tetragonal LaAg₂In₂ in I4/mmm; LDA (remark: doubtful: it includes the strain energy of another functional's geometry); formation energy per atom -0.31 eV/atom
rhombohedral BaAg₂Ga in R3̄m; mBEEF; calculated band gap E_g 0.00 eV
monoclinic Fe₃CoPd₂ in P2/m; PET-OMat-S (machine-learned potential); volume per atom 13.1 Å^3/atom
cubic Nb₃Tl in Pm3̄n; HSE06 (remark: doubtful: it includes the strain energy of another functional's geometry); formation energy per atom 0.12 eV/atom
monoclinic TiNiGeSi in Pm; PBEsol; formation energy per atom -0.46 eV/atom
tetragonal Y₄Ru₂Zn₂BC in P4/mmm, 1/1 superlattice; MACE-MPA-0 (machine-learned potential); volume per atom 19.9 Å^3/atom
orthorhombic TaNiPt in Amm2, 1/1 superlattice; EAM (force field); volume per atom 14.3 Å^3/atom
HfLi2AgAuHg in Pm, 1 + 1 superlattice; r2SCAN; formation energy per atom -0.18 eV/atom
cubic LaRuAl₃ in Pm3̄m; PBEsol; electronic density of states near the Fermi level (within about 0.4 eV) 0.309 states/eV per atom; G_VRH 56.74 GPa; VRH Young's modulus 142.3 GPa; C11 241.0 GPa; C12 24.00 GPa; C44 35.62 GPa
hexagonal Ti₂ON in P6̄2m, 1/1 superlattice; PBEsol+DMFT; largest long-lived d-shell local moment in the paramagnetic state 0.154 Bohr magnetons; largest equal-time local magnetic moment of any d shell 1.484 Bohr magnetons; quasiparticle mass enhancement factor m*/m_b 1.188
tetragonal Zr₈Rh₂FeNi in P42₁2, 2/2 superlattice; PBEsol; electronic density of states near the Fermi level (within about 0.4 eV) 1.231 states/eV per atom
tetragonal V₆AlGa in P4̄m2, 2/2 superlattice; PBEsol (remark: doubtful); magnetization M 0.11 Bohr magnetons per atom
monoclinic TiWCoCu in Pm; SevenNet-0 (machine-learned potential) (remark: doubtful: it relaxed to a cell whose proportions differ from the given one's by over 8%); formation energy per atom -0.12 eV/atom
tetragonal Zr₂Mn₂Co₂SnPb in P4̄m2, 1/1 superlattice; PBEsol+SOC (remark: not the ground state; doubtful: the cells may be in different spin or electronic states, so their differences needn't come from the stated change); magnetization M 0.98 Bohr magnetons per atom
V2InC in P63/mmc; PBEsol+DMFT; largest long-lived d-shell local moment in the paramagnetic state 0.170 Bohr magnetons; largest equal-time local magnetic moment of any d shell 1.822 Bohr magnetons; quasiparticle mass enhancement factor m*/m_b 1.238
Mg4NiPdAl2 in P-3m1, 2 + 2 superlattice; HSE06; formation energy per atom -0.42 eV/atom
monoclinic Na₂RhSbSe₄ in P2₁/m, 2/2 superlattice; LAK; calculated band gap E_g 0.50 eV
hexagonal Zr₆FeSe₂ in P6̄2m; MACE-MPA-0 (machine-learned potential); volume per atom 19.3 Å^3/atom
monoclinic IrPtSi₂ in P2₁/c, 2/2 superlattice; MACE-MPA-0 (machine-learned potential); bulk modulus 207 GPa
tetragonal TaNbRu₂Co₂Al₂ in P4̄m2, 1/1 superlattice; SOGGA; electronic density of states near the Fermi level (within about 0.4 eV) 0.610 states/eV per atom; spin polarization ratio near the Fermi energy 41.33 %; maximum spin magnetic moment on a single atom 0.807 Bohr magnetons
trigonal TaNbTe₄ in P3m1, 2/2 superlattice; rVV10; formation energy per atom -0.30 eV/atom
In3Ga3P4As2 in C222, 2 + 2 superlattice; HSE06; calculated band gap E_g 1.43 eV
Ca2PtRhSi2 in P21/m, 2 + 2 superlattice; PBEsol; electronic density of states near the Fermi level (within about 0.4 eV) 0.524 states/eV per atom
hexagonal BaSrNi₂S₆ in P6̄m2, 1/1 superlattice; PET-OMat-S (machine-learned potential); maximum phonon frequency at Γ (simulation cell) 338.9 cm^-1
Sr2FeCuO4 in C2/m, 2 + 2 superlattice; PBEsol (remark: not the ground state); formation energy per atom -1.91 eV/atom
A15 Ti₃Au; PBEsol; electronic density of states near the Fermi level (within about 0.4 eV) 1.068 states/eV per atom
tetragonal Zr₂TaSb in P4/mmm; WC; electronic density of states near the Fermi level (within about 0.4 eV) 0.688 states/eV per atom
cubic Ba₄Mg₃Cd in Im3̄m; HSE06; formation energy per atom -0.13 eV/atom
AgAuF4 in Pmmn, 2 + 2 superlattice; r2SCAN+D3(BJ); formation energy per atom -1.07 eV/atom
monoclinic CaBiSbO₄ in C2/m, 2/2 superlattice; AM05 (remark: doubtful); m_h* (harmonic average over directions) 3.031 mₑ
monoclinic Cd₃S₂Se in Cc; r2SCAN; D_calc 5.006 g cm⁻³; lattice constant a 7.308 Å; lattice parameter c 7.304 Å; angle between the a and c axes of the conventional cell 109.4 °; average distance between Cd and its 4 nearest neighbours 2.585 Å
trigonal LiLaCu₂P₂ in P3̄m1; mBEEF; electronic density of states near the Fermi level (within about 0.4 eV) 0.069 states/eV per atom